[r2SCAN+rVV10 with HSE06 band edges] Cd4MgS5 (space group I-4), F_S defect, site 8g at 0.1 0.81 0.76, in the growth that favours it most (remark: further charges may be stable): defect formation energy of the +1 charge state for EF at the valence band edge = 0.02 eV, defect formation energy of the -1 charge state for EF at the valence band edge = 4.33 eV
[r²SCAN] α-aluminum(III) oxide, O_i-Si_Al complex: metastable (1+/0) level relative to the valence band maximum = 3.34 eV, metastable acceptor ionization energy (0/1-) = 2.80 eV, metastable (1-/2-) level relative to the valence band maximum = 6.51 eV, metastable (2-/3-) level relative to the valence band maximum = 6.69 eV
[r2SCAN with HSE06 band edges] aragonite-type praseodymium orthoborate, V_Pr defect (remark: further charges may be stable): ZPL (e⁻ capture at q = -2) = 4.25 eV, lattice relaxation energy for electron capture by the -2 charge state = 1.44 eV, avg. phonon energy (e⁻ capture at q = -2) = 78 meV, lower bound on the electron–phonon coupling strength (Huang–Rhys S) for electron capture at defect charge -2 = 18.4, classical electron capture barrier ΔEb (initial charge -2) = 1.37 eV, peak emission energy Eem for electron capture at charge -2 (if radiative) = 2.81 eV
[HSE06] PtNiF6 (space group R-3), (01-12) face, top layer a half-occupied layer of F, then 2 F and NiPt, from the bulk band edges: VBM depth below vacuum = 10.1 eV
[r²SCAN] monoclinic HfO2 (space group P21/c), N on O's site next to a vacancy of O (remark: N_O–v_O(+6) may not be converged): pair binding energy for N_O (q = +4) + V_O (q = +2) → (N_O-V_O) (q = +6) (positive means attraction) = -0.85 eV
[r²SCAN] Pt3Ca2O8 (space group R-3m), (0001) face, top layer Ca, then 3 O: γ_surf = 0.9 J m-2
[HSE06] bixbyite diindium trioxide (space group Ia-3), Zr_In-W_In complex: net spin magnetic moment ms at defect charge +4 = 0 μB, net spin magnetic moment ms at defect charge +3 = 1 μB
[r2SCAN with HSE06 band edges] aluminium orthovanadate (space group C2/m), v_V defect, in the growth that favours it most: energy of defect formation with the Fermi level at the gap centre = 6.10 eV
[r²SCAN] Hf2ZrC3 (space group P-3m1), neutral Zr vacancy, Zr-rich: formation energy = 8.9 eV
[r²SCAN] IrZr3S (space group Cmcm), (001) face, top layer S, then Zr and, on the other side, top layer Zr, then ZrIr: average surface energy = 1.74 J m-2, directionally averaged mean tensile surface stress f = 1.4 N/m
[HSE06] Ga2CuAgTe2Se2 (space group C2), V_Cu defect: acceptor ionization energy (0/1-) = 0.04 eV, (0/1-) level's depth below the conduction band minimum = 1.15 eV
[r²SCAN] Ti4Cu2O (space group Fd-3m), (111) surface, ending in 3 Ti over TiO3: work function = 3.5 eV